DFT results

formula; case; method; oxygen–silicon–oxygen angle [degrees]
gaseous SiMe2(OMe)2⁺; doublet, cation of: dimethoxydimethylsilane; ωB97X-D3(BJ); 115